Ba2Sr2AsSbBr2 (P2/m) / r²SCAN / cell volume per atom 38.5 Å^3/atom